DFT results

C, sheet by PBE+D3 -> E_vac − EF 4.4 eV
As4SeS5, sheet by HSE06@PBE -> E_vac − E_VBM 6.1 eV
NaScZn₄N₄ (sodium scandium zinc nitride) (space group #10) by GGA-PBE (remark: doubtful: it includes the strain energy of another functional's geometry) -> enthalpy of formation -0.4 eV/atom
LaYScTl₉ intermetallic (space group #156) by PW91 (remark: doubtful: it includes the strain energy of another functional's geometry) -> La₂ScTl₉–Y₂ScTl₉ mixing energy (P3̄m1 endmembers as reference) -0.071 meV per atom
boron nitride, two-dimensional (2D) nanosheet by optB86b-vdW -> E_vac − E_VBM 5.9 eV
α-lead monoxide by r²SCAN (remark: doubtful: it includes the strain energy of another functional's geometry) -> enthalpy of formation -1.3 eV/atom; vs observed: formation enthalpy = -218.99 kJ/mol, or -1.1348 eV/atom (red, 298 K)
La₆YLuO₁₂ (lanthanum yttrium lutetium oxide) (space group #148) by PW91 (remark: doubtful: it includes the strain energy of another functional's geometry) -> La₃YO₆–La₃LuO₆ mixing energy (R3̄ endmembers as reference) 3.744 meV per atom
SrCaBr₄ (strontium calcium bromide) (space group #166), (112̄0) surface, 5.2 Å film by HSE06@PBE -> theoretical smallest direct gap 4.997 eV